First-principles data

WMoTeS₃, freestanding sheet / rSCAN (remark: doubtful) / electron affinity 5.73 eV
cadmium telluride, (10-10)-oriented slab, thickness ≈ 12 Å, Se substituted for the outermost Te / SCAN / electron affinity 4.43 eV